Simulation summary

InGa3Al (C2/m) by DFT-r2SCAN → EFG Vzz (In) 6.00 ×10²¹ V/m², ηQ(In) 0.71, magnitude of e²qQ/h at the In site 112 MHz, highest zero-field quadrupole resonance frequency of the In nuclei 17.9 MHz, EFG Vzz (Al) -1.35 ×10²¹ V/m², ηQ(Al) 0.07
Mg3Zn2 (P42/mnm) by DFT-r2SCAN → K0 54 GPa
La2Pd3In5 (Cmc21, orthorhombic) by DFT-r2SCAN → average volume of lanthanum atoms by Bader partitioning 22.7 Å3, average volume of palladium atoms by Bader partitioning 23.3 Å3, average volume of indium atoms by Bader partitioning 22.8 Å3
LiZrPd (P4/nmm) by DFT-r2SCAN → EFG Vzz (Li) -0.02 ×10²¹ V/m², EFG Vzz (Zr) 3.38 ×10²¹ V/m², ηQ(Zr) 0.00, magnitude of e²qQ/h at the Zr site 14.4 MHz, highest zero-field quadrupole resonance frequency of the Zr nuclei 4.31 MHz, EFG Vzz (Pd) -6.46 ×10²¹ V/m²
YMgNi2Ge2 (P-3m1, trigonal) by DFT-r2SCAN → K0 112 GPa
LiAc4AuO8 (Cmmm, orthorhombic) by DFT-r2SCAN → EFG Vzz (Li) 0.32 ×10²¹ V/m², ηQ(Li) 0.01, magnitude of e²qQ/h at the Li site 0.314 MHz, highest zero-field quadrupole resonance frequency of the Li nuclei 0.157 MHz
Sr3MgIr8 (R3m) by DFT-r2SCAN → EFG Vzz (Mg) -0.24 ×10²¹ V/m², ηQ(Mg) 0.00, magnitude of e²qQ/h at the Mg site 1.18 MHz, highest zero-field quadrupole resonance frequency of the Mg nuclei 0.354 MHz
ZnGa3Al2 (P-1, triclinic) by DFT-r2SCAN → Drude plasma energy ħΩ_p 10.09 eV, RMS Fermi velocity 14.0 ×10⁵ m/s, ρλ 7.11 ×10⁻¹⁶ Ω m², plasma frequency along the direction where it is lowest 9.46 eV, maximum plasma frequency 10.80 eV, ρλ product along the best axis 6.33 ×10⁻¹⁶ Ω m²
Cr2O3 (R-3c) by r2SCAN+U → effective mass of holes in the a–b plane 5.4 m_0, mh* along c 5.2 m_0
NaPbF5 (C2/c, monoclinic) by DFT-r2SCAN → n(Pb 6s) per atom summed over filled states 0.8, band center ε_6s − E_VBM of occupied Pb states -5.84 eV, n(Pb 6p) per atom summed over filled states 0.6, band center ε_6p − E_VBM of occupied Pb states -2.49 eV, n(F 2p) per atom summed over filled states 5.6, band center ε_2p − E_VBM of occupied F states -1.11 eV
Sc2(SeO3)2(SeO4) (P21/c, monoclinic) by DFT-r2SCAN → average Bader charge of Sc 2.20 e, average Bader charge of Se 2.44 e, average Bader charge of O -1.17 e
Cs2Au2Hg (C2/c, monoclinic) by DFT-r2SCAN → r2SCAN band gap before spin-orbit correction 0.22 eV
C20H17F5N2O2 (P1, triclinic) by r2SCAN+rVV10 → enthalpy of formation -0.31 eV atom⁻¹
Ca2FeGaO5 (Pnma) by r2SCAN+U → EFG Vzz (Ca) 2.86 ×10²¹ V/m², ηQ(Ca) 0.47, magnitude of e²qQ/h at the Ca site 2.83 MHz, highest zero-field quadrupole resonance frequency of the Ca nuclei 0.592 MHz, EFG Vzz (Fe) 8.11 ×10²¹ V/m², ηQ(Fe) 0.29
Ba6Ga5N (R-3c, rhombohedral) by DFT-r2SCAN → EFG Vzz (Ba) -8.68 ×10²¹ V/m², ηQ(Ba) 0.56, magnitude of e²qQ/h at the Ba site 49.6 MHz, highest zero-field quadrupole resonance frequency of the Ba nuclei 26.0 MHz, EFG Vzz (N) 1.04 ×10²¹ V/m², ηQ(N) 0.00
alpha-tellurium dioxide by DFT-HSE06 → calculated band gap 4.15 eV; vs lab value: optical gap = 3.75 eV (α)
Rb3YPu2S6 (C2/m, monoclinic) by r2SCAN+rVV10 → calculated minimum direct band gap 0.91 eV, calculated E_gap with SO coupling 0.74 eV
Sc6PTe3S2 (C2/m, monoclinic) by DFT-r2SCAN → elastic modulus c11 147 GPa, elastic modulus c12 42.6 GPa, elastic modulus c13 53.9 GPa, elastic modulus c22 148 GPa, elastic modulus c23 54.7 GPa, elastic modulus c33 148 GPa
SrCuSbTe3 (P21/m) by r2SCAN+rVV10 → band center ε_5s − E_VBM of occupied Te states -11.41 eV, n(Te 5p) per atom summed over filled states 4.7, band center ε_5p − E_VBM of occupied Te states -2.88 eV
BaPt2ZnSn (I-4m2, tetragonal) by DFT-r2SCAN → electronic density of states N(EF) with SO coupling 0.50 per eV per atom
Ti3Rh2 (P4/mmm) by DFT-r2SCAN → CIELAB lightness L* 73, redness (a*) 3, yellowness (b*) -1, chroma in the CIE L*a*b* colour space 3
Na2AgPaS4 (P2/m) by DFT-r2SCAN → average Bader charge of Na 0.86 e, average Bader charge of Ag 0.50 e, average Bader charge of Pa 2.34 e, average Bader charge of S -1.14 e
SrMg3Sn2 (C2/m) by DFT-r2SCAN → resistivity–mean free path product along the worst axis 73.6 ×10⁻¹⁶ Ω m²
TeSe3O9 (Cc, monoclinic) by r2SCAN shifted to the HSE06 gap → n(589 nm) at 4° from the a axis 2.01, refractive index at 589 nm for light polarized along b 2.08, n(589 nm) nearly ⊥ ab 2.09
ordered Nb3In0.75Ga0.25 (Pmmm, orthorhombic) by DFT-r2SCAN → imaginary part of the interband dielectric function at 3 eV 21, imaginary part of the interband dielectric function at 5 eV 9.3
MgGaAlF6 (P312, trigonal) by DFT-r2SCAN → EFG Vzz (Mg) 0.80 ×10²¹ V/m², ηQ(Mg) 0.00, magnitude of e²qQ/h at the Mg site 3.84 MHz, highest zero-field quadrupole resonance frequency of the Mg nuclei 1.15 MHz, EFG Vzz (Ga) -1.25 ×10²¹ V/m², ηQ(Ga) 0.00
MgSiTeO6 (P-31c, trigonal) by DFT-r2SCAN → dE_g/dP 35.7 meV/GPa, calculated bandgap volume deformation potential αV -4.86 eV, calculated direct band gap deformation potential ∂Eg,dir/∂ln V -4.81 eV, inverse volume compressibility 136 GPa
HgZrSe2 (R-3m, rhombohedral) by DFT-HSE06 → calculated band gap 0.57 eV
Ba2LaYSe4 (P2/m) by r2SCAN+rVV10 → DOS(EF) 0.40 per eV per atom
FeBeSi (I4mm), 57Fe Mössbauer spectrum by DFT-r2SCAN → Fe Mössbauer shift δ (w.r.t. alpha-Fe) 0.10 mm/s, quadrupole splitting (QS) at the Fe site -1.40 mm/s, EFG Vzz (Fe) -8.42 ×10²¹ V/m², ηQ(Fe) 0.00
Sr4PCl5 (Immm, orthorhombic) by r2SCAN + SOC → spin-orbit-induced spin splitting in the valence band 0.00 meV, k-linear spin-splitting coefficient of the valence band 0.00 eV Å, conduction-band spin splitting 0.00 meV, SOC-induced spin-splitting parameter α (conduction band) 0.00 eV Å
ordered Ba0.8Ca0.2H2 (R-3m, rhombohedral) by DFT-r2SCAN → calculated minimum direct band gap 2.31 eV